Simulation summary

According to r²SCAN ΔSCF on r²SCAN+rVV10 geometries, a surface O atom (bonded to H and Si, and to Hf of the adsorbate; level with the adsorbate-free surface's top heavy atom) beside the adsorbed product of the step O-Hf(C5H5)(NMe2)2* + H2O → O-Hf(NMe2)2(OH)* + CpH (earlier: HfCp(NMe2)3 binds at O-H and loses NMe2 as HNMe2) on silanol-terminated SiO2 (α-cristobalite, (101) face) with 4.9 single ≡Si–OH sites per nm² (coverage 0.61 per nm²) (remark: its lab check passed, but had no case like this; the product may have lower forms) has a core-level O 1s binding energy (from the vacuum level of the adsorbate-free surface, calibrated to one measured line) of 539.34 eV, a core-level O 1s binding-energy shift (relative to the substrate's own line) of 1.37 eV, an initial-state part of the O 1s shift (relative to the substrate's own line) of 1.18 eV and a final-state (screening) part of the O 1s shift (relative to the substrate's own line) of 0.19 eV.